crystal, space group, theory, electron effective mass m* [m_0]
BaGa2B2O7, R32, r2SCAN, 0.56